r2SCAN+rVV10 run on C8H16Cl2O2Pt in C2/c finished: theoretical energy band gap = 3.24 eV
r2SCAN+rVV10 run on CsCu2Se4Ta in Ama2 finished: theoretical energy band gap = 2.01 eV
hybrid DFT (HSE06) run on Cs2MgSnBr6 in Fm-3m finished: theoretical energy band gap = 3.04 eV
hybrid DFT (HSE06) run on Ce2Se6Tl2U in C2/m finished: theoretical energy band gap = 2.12 eV
hybrid DFT (HSE06) run on Be2F8PbTl2 in R-3m finished: theoretical energy band gap = 5.66 eV
DFT (r2SCAN) run on Al2Eu3Ge4 in C2/m finished: theoretical energy band gap = 0.00 eV
hybrid DFT (HSE06) run on CaNpO6V in C2/c finished: theoretical energy band gap = 3.43 eV
hybrid DFT (HSE06) run on CaCeO8Pa2 in I-4m2 finished: theoretical energy band gap = 3.53 eV
DFT (r2SCAN) run on Mg4SnBi in C2/c finished: theoretical energy band gap = 0.00 eV
hybrid DFT (HSE06) run on CdC2H3PO3·H2O in Pmn2_1 finished: theoretical energy band gap = 5.47 eV
hybrid DFT (HSE06) run on C16H15IN2 in P-1 finished: theoretical energy band gap = 2.44 eV
hybrid DFT (HSE06) run on Li2Rb2Te4Zr in C222 finished: theoretical energy band gap = 2.25 eV
DFT (r2SCAN) run on Pt3V2Zn in P4/mmm finished: theoretical energy band gap = 0.00 eV
hybrid DFT (HSE06) run on C8H14S4 in P-1 finished: theoretical energy band gap = 4.77 eV
r2SCAN+U run on Cs2NpO6Sr2 in C2/m finished: theoretical energy band gap = 3.05 eV
hybrid DFT (HSE06) run on CrHf2S4 in C2/m finished: theoretical energy band gap = 0.00 eV